DFT results

r2SCAN+rVV10 gives monolayer In2S3 in the α-In2Se3 structure (uniform polarization reversal at fixed lattice, starting with the fourfold metal below and sixfold above, s is the path length over all atoms) (remark: not checked against measurements) a V(top vacuum) − V(bottom vacuum) at s = 2.93 Å of -0.09 V, a V(top vacuum) − V(bottom vacuum) at s = 3.41 Å of 0.48 V, a V(top vacuum) − V(bottom vacuum) at s = 3.79 Å of 0.86 V, a V(top vacuum) − V(bottom vacuum) at s = 4.27 Å of 1.27 V, a V(top vacuum) − V(bottom vacuum) at s = 4.64 Å of 1.47 V and a V(top vacuum) − V(bottom vacuum) at s = 5.04 Å of 1.60 V.